## H_i near the interface of Si₀.₅Ge₀.₅ pseudomorphically grown on Si(001), 0.0 Å into the Si from interface 1, bonded to 1 Ge + 1 Si at charge +1, bonded to 1 Si at charge -1
r2SCAN meta-GGA results
remark: one site in one model; one charge is only metastable; the same calculation in HSE06 missed its lab check
0/-1 CTL relative to the Si₀.₅Ge₀.₅ VBM: -0.14 eV

## a regular Si-Si bond near the interface of SiO2 on Si0.5Ge0.5(001) strained to Si, 1.6 Å into the Si0.5Ge0.5 from interface 1, at a site bonded to 1 Ge + 1 O + 2 Si
HSE06 hybrid DFT results
remark: one site in one model; one charge is only metastable; this method missed its lab check
+1/0 CTL relative to the Si₀.₅Ge₀.₅ VBM: -1.39 eV
Ec − E(+1/0), Si₀.₅Ge₀.₅: 2.12 eV
ε(+1/0) − E_VBM, a-SiO₂: 2.60 eV
energy from the +1/0 transition level up to the amorphous SiO₂ CBM: 4.87 eV